First-principles data

* Ba2Pt6GeB (space group R-3m): r2SCAN zz component of the Ba electric-field-gradient tensor in its principal axis system -3.92 ×10²¹ V/m², quadrupole asymmetry parameter for barium 0.00, Ba quadrupolar coupling magnitude 22.4 MHz, max. NQR freq. (Ba) 11.2 MHz, zz component of the Ge electric-field-gradient tensor in its principal axis system -10.3 ×10²¹ V/m², quadrupole asymmetry parameter for germanium 0.00
* Ni$_{4}$Sc$_{2}$YGe$_{4}$ (space group Immm): r2SCAN zz component of the Ni electric-field-gradient tensor in its principal axis system -2.52 ×10²¹ V/m², quadrupole asymmetry parameter for nickel 0.82, Ni quadrupolar coupling magnitude 9.85 MHz, max. NQR freq. (Ni) 5.45 MHz
* Cr$_{3}$Al$_{2}$CuSe$_{8}$ (space group R3m): r2SCAN zz component of the Cu electric-field-gradient tensor in its principal axis system -0.074 ×10²¹ V/m², quadrupole asymmetry parameter for copper 0.00, Cu quadrupolar coupling magnitude 0.396 MHz, max. NQR freq. (Cu) 0.198 MHz, zz component of the Cr electric-field-gradient tensor in its principal axis system -0.63 ×10²¹ V/m², quadrupole asymmetry parameter for chromium 0.98
* ThRhH6 (space group R-3m): r2SCAN zz component of the Th electric-field-gradient tensor in its principal axis system 23.7 ×10²¹ V/m², quadrupole asymmetry parameter for thorium 0.00, Th quadrupolar coupling magnitude 1781 MHz, max. NQR freq. (Th) 534 MHz, zz component of the Rh electric-field-gradient tensor in its principal axis system -1.52 ×10²¹ V/m², quadrupole asymmetry parameter for rhodium 0.00
* Pt$_{8}$Ni$_{2}$Ta (space group C2/m): r2SCAN zz component of the Ta electric-field-gradient tensor in its principal axis system -4.32 ×10²¹ V/m², quadrupole asymmetry parameter for tantalum 0.77, Ta quadrupolar coupling magnitude 331 MHz, max. NQR freq. (Ta) 66.5 MHz, zz component of the Ni electric-field-gradient tensor in its principal axis system -4.25 ×10²¹ V/m², quadrupole asymmetry parameter for nickel 0.61
* PbNa$_{4}$Cl$_{6}$ (space group Cmcm): r2SCAN zz component of the Pb electric-field-gradient tensor in its principal axis system 15.0 ×10²¹ V/m², quadrupole asymmetry parameter for lead 0.62
* strontium nitride hydride (space group Fd$\bar{3}$m): r2SCAN zz component of the Sr electric-field-gradient tensor in its principal axis system 5.69 ×10²¹ V/m², quadrupole asymmetry parameter for strontium 0.00, Sr quadrupolar coupling magnitude 42.0 MHz, max. NQR freq. (Sr) 7.00 MHz, zz component of the N electric-field-gradient tensor in its principal axis system -0.70 ×10²¹ V/m², quadrupole asymmetry parameter for nitrogen 0.00
* NiMnZr$_{4}$As$_{2}$ (space group Pm): r2SCAN zz component of the Mn electric-field-gradient tensor in its principal axis system 3.93 ×10²¹ V/m², quadrupole asymmetry parameter for manganese 0.16, Mn quadrupolar coupling magnitude 31.3 MHz, max. NQR freq. (Mn) 9.35 MHz, zz component of the Ni electric-field-gradient tensor in its principal axis system 2.87 ×10²¹ V/m², quadrupole asymmetry parameter for nickel 0.72